DFT results

bare Ru(0001) slab, reaction C6H17N2Si* + NH3 → SiMe2(NMe2)2 + NH2* at a full inhibitor layer of bis(dimethylamino)dimethylsilane (bound by SiMe2(NMe2)2 → SiC6H17N2* + ½ H2; 1.9 per nm²), 1.57 nm² cell / rev-vdW-DF2//r²SCAN+rVV10 (remark: r2SCAN+rVV10 missed its lab check on layers' densities and losses; the reference surface relaxed to a lower form) / ΔE‡ (from the adsorbed state) 1.14 eV / apparent activation energy relative to the separated reactants 0.70 eV / reaction energy from the separated reactants to the adsorbed products -0.29 eV / reaction energy including product desorption, relative to the separated reactants 0.56 eV / energy cost of desorbing the volatile by-product 0.85 eV
SiOCH, modeled as methylated amorphous SiO₂ with 2.8 Si-CH₃ and 1.4 OH per nm², reaction O-H* + HfCp(NMe2)3 → O-Hf(C5H5)(NMe2)2* + HNMe2 (HfCp(NMe2)3 = (cyclopentadienyl)tris(dimethylamido)hafnium), 1.45 nm² cell / optB88-vdW//r²SCAN+rVV10 (remark: r2SCAN+rVV10 missed its lab check on barriers; one patch of a glass that a learned potential made; the slab may have a lower form) / ΔE‡ (from the adsorbed state) 0.12 eV / apparent activation energy relative to the separated reactants -1.08 eV
AlN(0001) with 75% of the surface Al atoms bearing NH₂ and 25% bearing NH₃, reaction N-H* + MoCp2H2 → N-MoH2(C5H5)* + CpH (MoCp2H2 = bis(cyclopentadienyl)dihydridomolybdenum), 1.00 nm² cell / HSE06-D3(BJ)//r²SCAN+rVV10 (remark: r2SCAN+rVV10 missed its lab check on barriers; the polar slab has an unscreened field) / ΔE‡ (from the adsorbed state) 3.48 eV / apparent activation energy relative to the separated reactants 2.74 eV
Cl-terminated Si(100)-(2×1), one Cl per dimer atom, etch step (*Ge)2SiCl2 → the surface without it + SiCl2(g) (SiCl2 leaving; once the site has reacted with 1 Cl2; Ge in place of three of the site's Si neighbours), 1.18 nm² cell / RPBE//r²SCAN+rVV10 (remark: r2SCAN+rVV10 missed its lab check on barriers; includes the strain of a crowded layer; the saddle may be that of another motion) / ΔE‡ 0.01 eV / activation energy of the reverse reaction, measured from the adsorbed products 0.44 eV / largest cumulative energy rise from any state to a later one on the reaction and desorption pathway 0.01 eV